Simulation summary

Within PBE, rhombohedral ordered Sn$_{1.5}$Ge$_{1.5}$N$_{4}$ (space group R-3m, no. 166) is found to have a formation energy from the elements of 0.27 eV atom⁻¹.
Within rev-vdW-DF2, orthorhombic ordered GeS$_{0.5}$Se$_{0.5}$ (space group Pmn2$_{1}$, no. 31) is found to have a formation energy from the elements of -0.31 eV atom⁻¹.
Experimentally, O3SrTi (Pm-3m) has a formation enthalpy of -1672.4 kJ/mol (298 K). Within PBEsol, rhombohedral O$_{3}$SrTi (space group R3m, no. 160) (remark: doubtful: it includes the strain energy of another functional's geometry) is found to have a formation energy from the elements of -3.23 eV atom⁻¹.
tetragonal Al$_{2}$GaN$_{4}$Y (space group P-42m, no. 111) was studied in SevenNet-l3i5 (machine-learned potential), where its formation energy from the elements equals -1.03 eV atom⁻¹.